First-principles data

- cubic BN, interstitial Zn atom (Zn_i), charge +2: HSE06 hybrid DFT (remark: from a small supercell, whose images affect the defect strongly) on-site force constant of Zn (softest direction) 11.9 eV/Å², on-site force constant of Zn (intermediate direction) 32.7 eV/Å², on-site force constant of Zn (stiffest direction) 48.4 eV/Å²
- zinc-blende CdTe, Zn atom occupying a Cd lattice site (Zn_Cd), neutral: DFT (PBEsol) (remark: its small supercell probably lowers the symmetry; a lower structure may have been missed; this charge state may not be the stable one) on-site force constant of Zn (softest direction) 4.6 eV/Å², on-site force constant of Zn (intermediate direction) 4.7 eV/Å², on-site force constant of Zn (stiffest direction) 4.7 eV/Å²